{"compound": "TiNiCuAl", "space_group": "F-43m", "method": "r²SCAN+rVV10", "remark": "doubtful: it includes the strain energy of another functional's geometry", "formation energy per atom [eV per atom]": -0.50}
{"compound": "Mg₇InSn₂", "space_group": "I4/mmm", "method": "DFT (PBEsol)", "formation energy per atom [eV per atom]": -0.13}
{"compound": "HfCoSi3", "space_group": "Cmmm", "method": "r²SCAN+rVV10", "formation energy per atom [eV per atom]": -0.57}
{"compound": "Ba₃Au₈Sn₃", "space_group": "C2/m", "method": "rMS-RPBEl", "remark": "doubtful: it includes the strain energy of another functional's geometry", "formation energy per atom [eV per atom]": -0.59}
{"compound": "Ni₂GaSi", "space_group": "P4/mmm", "method": "MACE-MPA-0 (machine-learned potential)", "formation energy per atom [eV per atom]": -0.37}
{"compound": "LuNbO₄", "space_group": "P2/c", "method": "MACE-MPA-0 (machine-learned potential)", "formation energy per atom [eV per atom]": -3.30}
{"compound": "Ca₂MgAg₄Al₃", "space_group": "P4̄m2", "method": "DFT-LDA", "remark": "doubtful: it includes the strain energy of another functional's geometry", "formation energy per atom [eV per atom]": -0.29}
{"compound": "TaCoNiSi₃", "space_group": "R3m", "method": "MACE-MPA-0 (machine-learned potential)", "formation energy per atom [eV per atom]": -0.36}
{"compound": "Rb3LuF6", "space_group": "C2/m", "method": "DFT (r2SCAN)", "formation energy per atom [eV per atom]": -3.54}
{"compound": "SrRh₂Sn₂", "space_group": "I4/mmm", "method": "PET-OMat-S (machine-learned potential)", "formation energy per atom [eV per atom]": -0.61}
{"compound": "BaAg₂BSe₄", "space_group": "I4̄2m", "method": "DFT (PBEsol)", "formation energy per atom [eV per atom]": -0.62}
{"compound": "IrPtPd₂Ge₄", "space_group": "Pm", "method": "DFT (r2SCAN)", "formation energy per atom [eV per atom]": -0.44}
{"compound": "Co₇Ag₃", "space_group": "Amm2", "method": "DFT (r2SCAN)", "formation energy per atom [eV per atom]": 0.28}
{"compound": "Zr₄PtAg", "space_group": "P4/mmm", "method": "DFT (PBEsol)", "formation energy per atom [eV per atom]": -0.42}
{"compound": "Ag₃AsS₄", "space_group": "Pmn2₁", "method": "PET-OMat-S (machine-learned potential)", "formation energy per atom [eV per atom]": -0.09}
{"compound": "IrAlF₆", "space_group": "R3̄", "method": "DFT (PBEsol)", "formation energy per atom [eV per atom]": -2.35}